First-principles data

LiCdSb [F-43m, #216], temperature: 300, grain: 50; DFT (r2SCAN); share of the lattice thermal conductivity in r2SCAN at 300 K that is left in grains of 50 nm: 48 %